DFT results

propene adsorbed on bare Cu(111) (coverage 1.14 per nm², intact) was studied in rev-vdW-DF2, where its closest bonding distance of adsorbate C to surface Cu equals 2.30 angstrom.